Computed values

GGA-PBEsol run on MgMnCu2S4 (magnesium manganese copper sulfide) (space group #121), (100) face, d_slab = 13.3 Å finished: magnetic moment = 0.5 μB/atom
GGA-PBEsol run on Ni4Au intermetallic (space group #12) (remark: doubtful: it relaxed to a cell whose proportions differ from the given one's by over 8%) finished: magnetic moment = 0.5 μB/atom
HISS run on Fe2Pt3Ni intermetallic (space group #123), (101) face, d_slab = 10.4 Å (remark: doubtful: the run may have ended in a false, metastable or unconverged electronic or spin state) finished: magnetic moment = 1.5 μB/atom
r²SCAN run on BaFeRhP2 (space group I-4m2), (100) surface, 7.7 Å film finished: magnetic moment = 0.4 μB/atom
LDA run on Rb4IrO4 (rubidium iridium oxide) (space group #87), (100) face, d_slab = 8.2 Å (remark: not the ground state) finished: magnetic moment = 0.3 μB/atom
r2SCAN+rVV10 run on TiTaO4 (titanium tantalum oxide) (space group #13) finished: magnetic moment = 0.2 μB/atom
mBEEF run on PtNiF2 (platinum nickel fluoride) (space group #166) finished: magnetic moment = 0.5 μB/atom
r2SCAN+rVV10 run on TaCo4Ga3 (space group I4/mmm), (100) surface, 4.1 Å film finished: magnetic moment = 0.5 μB/atom
r2SCAN+rVV10 run on MoVPt2Se8 (molybdenum vanadium platinum selenide) (space group #3) (remark: doubtful) finished: magnetic moment = 0.1 μB/atom
PBEsol+U run on ScInCrF6 (space group C2), (100) surface, 8.7 Å film finished: magnetic moment = 0.4 μB/atom
GGA-PBEsol run on Mn2B (space group I4/mcm), (100) surface, 5.0 Å film finished: magnetic moment = 0.8 μB/atom
GGA-PBEsol run on Fe3PtPd2 intermetallic (space group #47), (110) face, d_slab = 6.5 Å finished: magnetic moment = 1.7 μB/atom
r²SCAN run on Co2 Ge3 O8(100) slab (space group #12), d_slab = 14.3 Å finished: magnetic moment = 0.5 μB/atom
rVV10 run on Hf2VS4Te2 (space group C2/m) finished: magnetic moment = 0.2 μB/atom
PBEsol+SOC run on Ba3Fe2PbO9 (space group P-3m1) finished: magnetic moment = 0.5 μB/atom
GGA-PBEsol run on V3S4 (space group C2/m), (110) surface, 9.2 Å film (remark: not the ground state) finished: magnetic moment = 0.3 μB/atom
r²SCAN run on Fe3Ir intermetallic (space group #166), (0001) face, d_slab = 4.3 Å finished: magnetic moment = 2.5 μB/atom
HSE run on Mn3N2 (manganese nitride), thin film exposing the (101) face, ~11 Å thick (remark: not the ground state) finished: magnetic moment = 1.9 μB/atom
r²SCAN run on hcp Ni (space group #194) finished: magnetic moment = 0.7 μB/atom [experiment: Ni (Fm-3m): saturation moment per atom = 0.6 μB (bulk value)]
GGA-PBEsol run on Mn3Al5 (space group P4/mmm) finished: magnetic moment = 0.5 μB/atom
HSE run on CsScMnBr6 (space group P312), (11-20) surface, 10.2 Å film finished: magnetic moment = 0.6 μB/atom
HSE run on Rh5Ni4 (space group I4/mmm), (101) surface, 9.9 Å film finished: magnetic moment = 1.1 μB/atom
optB88-vdW run on Hf2Zr2VSe10 (hafnium zirconium vanadium selenide) (space group #12) finished: magnetic moment = 0.1 μB/atom
HSE run on TiAg8 intermetallic (space group #139) (remark: doubtful: the run may have ended in a false, metastable or unconverged electronic or spin state) finished: magnetic moment = 0.2 μB/atom